First-principles data

Compound  Symmetry  Case  Method  Remark  Result  experiment
B1 In3 N2 P2  No. 115  -  DFT-LDA  -  E<sub>form</sub> -0.06 eV atom⁻¹  -
La3 O1 Zn1  No. 221  -  vdW-DF2  -  computed energy gap 0.00 eV  -
Mo1 Si1 Ti1  No. 189  -  HSE06 hybrid DFT  doubtful: it includes the strain energy of another functional's geometry  E<sub>form</sub> -0.64 eV atom⁻¹  -
Br2 I1 Sc1  No. 63  -  DFT (PBEsol)  -  θ<sub>D</sub> from the mean sound velocity 134.5 K  -
Sr2CoAuP2  P-6m2  -  HISS  doubtful: the run may have ended in a false, metastable or unconverged electronic or spin state  computed energy gap 0.23 eV  -
ordered In<sub>0.4</sub>Al<sub>0.6</sub>P  No. 119  under 1 GPa  HSE06 hybrid DFT  -  softest optical mode frequency at q = 0 (negative if unstable) 62.34 cm⁻¹  -
Zn2TiO4  Fd-3m  -  RS-DDH  -  computed energy gap 5.58 eV  optical gap = 3.44 eV (cubic inverse spinel, direct Tauc plot, phase assigned within multiphase powder, diffuse reflectance Tauc plot)
Pd1 Ti1  No. 129  cell parameters taken from TiAg  DFT (PBEsol)  -  density of states within about 0.2 eV of the Fermi energy 1.163 states/eV per atom; mean carrier speed at the Fermi energy 2.280 10⁵ m/s; Drude plasma energy ħω_p averaged over directions 3.941 eV; in-plane Drude plasma frequency 4.142 eV; c-axis Drude plasma frequency 3.504 eV; direction-averaged ρλ 10.83 10⁻¹⁶ Ω m²  -
Al6 Co4 Nb1 Ta1  No. 139  (100)-plane biaxial strain: +0.5%  HSE06 hybrid DFT  -  density of states within about 0.4 eV of the Fermi energy 0.315 states/eV per atom; elastic strain energy 0.605 meV/atom; half-trace of the in-plane stress tensor (compression negative) 1.555 GPa  -
P1 Ru2 Si1 Sr1  No. 107  -  r2SCAN meta-GGA  -  lattice parameter a 4.140 Å; unit cell dimension c 10.52 Å; theoretical density 6.426 g/cm3; avg. NN distance r<sub>NN</sub> 2.524 Å  -
Ag1 Al2 Br8 Cu1  No. 5  -  r2SCAN meta-GGA  doubtful  harmonic mean of the directional hole effective masses 4.492 m₀  -
BaTiO3  R-3  on the lattice of BaZrO3  r2SCAN meta-GGA  -  softest optical mode frequency at q = 0 (negative if unstable) 63.16 cm⁻¹; average ε<sub>∞</sub> 4.242; long-wavelength refractive index n<sub>∞</sub> averaged over polarisation directions 2.060; optical anisotropy Δn (n<sub>e</sub> − n<sub>o</sub>) -0.247  unstrained BaTiO3 (P4mm): electronic permittivity = 5.4, size of the birefringence = 0.064 (single crystal, at 600 nm); unstrained BaTiO3 (perovskite): refractive index = 2.4 (single crystal, n0)
Al2 Ga1 N6 Y3  No. 156  -  HSE06 hybrid DFT  -  theoretical density 4.583 g/cm3; avg. NN distance r<sub>NN</sub> 2.006 Å; lattice parameter a 3.462 Å; unit cell dimension c 16.56 Å; mean Y-site bond distance (CN = 4) 2.197 Å  -
NiCu  P-6m2  on the lattice of PdCu  HSE06 hybrid DFT  -  computed energy gap 0.00 eV  -
Cu1 Ga1 Ni2  No. 123  -  HSE06 hybrid DFT  -  softest optical mode frequency at q = 0 (negative if unstable) 141.4 cm⁻¹  -
CaPdCu4  F-43m  -  PET-OMAD-S (machine-learned potential)  -  volume per atom 14.1 A^3/atom  -
Ag1 Cl4 Cu3  No. 121  -  DFT (PBEsol)  -  computed energy gap 0.40 eV  -
Zr3S3Se2Te  P3m1  -2.4% biaxial strain in the (0001) plane, other dimensions held  rVV10  -  density of states within about 0.2 eV of the Fermi energy 0.237 states/eV per atom; elastic strain energy 12.11 meV/atom; half-trace of the in-plane stress tensor (compression negative) -3.486 GPa  -
As1 Ba1 K1  No. 216  -  DFT (PBEsol)  -  volume per atom 38.1 A^3/atom  -
Au1 Pd2  No. 15  -  PBEsol+DMFT  -  maximum long-time d-shell magnetic moment in the paramagnetic phase 0.103 μ_B; largest unscreened (instantaneous) d-shell local moment 0.676 μ_B; quasi-particle mass in units of the bare band mass 1.171  -
S3 Se2 Te1 Ti3  No. 146  -  r2SCAN meta-GGA  -  density of states within about 0.2 eV of the Fermi energy 0.258 states/eV per atom  -
Ge4 Ti1 V1  No. 12  -  DFT (PBEsol)  -  E<sub>form</sub> -0.29 eV atom⁻¹  -
Ni1 Rh1 Y1  No. 74  -  HSE06 hybrid DFT  -  computed energy gap 0.00 eV  -
PbTe  P63/mmc  +0.8% uniaxial strain along [11-20]  r2SCAN meta-GGA  -  softest optical mode frequency at q = 0 (negative if unstable) -29.00 cm⁻¹  -